Computed values

| Crystal | Space group | System | Theory | Remark | Result |
|---|---|---|---|---|---|
| beta-HgS | F-43m | -3.6% uniaxial strain along [111], other dimensions held | r2SCAN | - | mean distance to the nearest neighbour 2.538 Å; shortest distance from S to its first shell of neighbours 2.538 Å; longest distance from S to its first shell of neighbours 2.555 Å |
| tetragonal CdCu2GeTe4 | I-4, No. 82 | - | MACE-MPA-0+D3(BJ) (machine-learned potential) | - | bulk modulus 48 GPa |
| hexagonal Fe-Pt compound Fe2Pt7 | P-62m, No. 189 | - | PET-OMat-S (machine-learned potential) | - | energy of formation -0.1 eV per atom |
| tetragonal Hf-Mn-Ga compound Hf4MnGa | P4/mcc, No. 124 | - | LDA | doubtful: it includes the strain energy of another functional's geometry | energy of formation -0.2 eV per atom |
| tetragonal SiSn | P4122, No. 91 | - | mTASK | - | theoretical band gap 0.6 eV |
| hexagonal Ba-Mg compound Ba5Mg | P-62m, No. 189 | - | PET-OMat-S (machine-learned potential) | - | energy of formation 0.1 eV per atom |
| rhombohedral CaGeC2O6 | R-3, No. 148 | - | PBE0-1/3 | - | theoretical band gap 6.4 eV |
| ScCu3O6 | Cmmm | - | TPSS | - | theoretical band gap 0.0 eV |
| MgWN2 | P63/mmc | - | PET-OMat-S (machine-learned potential) | - | bulk modulus 258 GPa |
| tetragonal Ba4Zr3TiO12 (barium zirconium titanium oxide) | P4/mmm, No. 123 | at a pressure of 6 GPa | r2SCAN | doubtful | hole mass (harmonic mean over directions) 1.440 m_e |
| tetragonal Rb2TeO2F4 | I4/m, No. 87 | - | HSE06 | - | reflectance at 589 nm 3.501 %; refractive index at 589 nm 1.460; extinction coefficient at 589 nm 0.000; refractive index at 193 nm 1.647 |
| orthorhombic ScCa3NSb2 | Immm, No. 71 | uniaxial [010] strain of +1% | BEEF-vdW | - | density of states within about 0.2 eV of the Fermi level 0.033 states/eV per atom; energy relative to the unstrained cell 0.814 meV/atom; uniaxial stress, positive in tension 1.072 GPa |
| tetragonal ZnCu2Ca2O2S2 | I4/mmm, No. 139 | (100) plane strained biaxially by -3% | r2SCAN | - | mean electron mass 0.28 electron masses |
| orthorhombic Ca2LaInS4 (calcium lanthanum indium sulfide) | Imma, No. 74 | Imma chemical order, 62% hetero-pairs | r2SCAN+rVV10 | doubtful: it includes the strain energy of another functional's geometry | energy relative to the P2/m order 7.825 meV/atom |
| triclinic C8H14O6Se2 | P-1, No. 2 | in the unit cell of C8H14O6S2 | HSE06+D3 | - | mean distance to the nearest neighbour 1.167 Å; mean distance from the Se site to its first shell of neighbours 1.683 Å |
| monoclinic Ti3Te4 (titanium telluride) | C2/m, No. 12 | - | BEEF-vdW | - | density of states within about 0.2 eV of the Fermi level 0.818 states/eV per atom |
| WCo3Si5 | I-4m2 | - | r2SCAN+rVV10 | - | volume 13 Å³ per atom |
| trigonal InNiGaF6 (indium nickel gallium fluoride) | P312, No. 149 | - | HSE06 | - | energy of formation -2.5 eV per atom |
| RbCl2 | I4/mmm | +3% biaxial strain in the (110) plane, other dimensions held | BEEF-vdW | doubtful | hole mass (harmonic mean over directions) 2.377 m_e |
| rhombohedral C4F6 | R-3m, No. 166 | (0001) plane strained biaxially by +3% | rVV10 | - | lowest optical phonon at the zone centre (negative if imaginary) -39.02 cm⁻¹ |
| orthorhombic MoCoSi (molybdenum cobalt silicide) | Pnma, No. 62 | - | r2SCAN-L | - | density of states within about 0.4 eV of the Fermi level 0.840 states/eV per atom |
| orthorhombic Cu-Pt-Ni-Al compound CuPtNi2Al2 | Amm2, No. 38 | uniaxial [001] strain of +0.8% | r2SCAN | - | volume 12 Å³ per atom |
| monoclinic Y2Sc3GaN6 (yttrium scandium gallium nitride) | Pm, No. 6 | - | B1WC | - | theoretical smallest direct gap 1.269 eV |
| monoclinic SbS2 | C2/m, No. 12 | (001) plane strained biaxially by -3% | r2SCAN+D3(BJ) | - | hole mass (harmonic mean over directions) 0.441 m_e; energy relative to the unstrained cell 13.46 meV/atom; mean in-plane stress, positive in tension -3.030 GPa |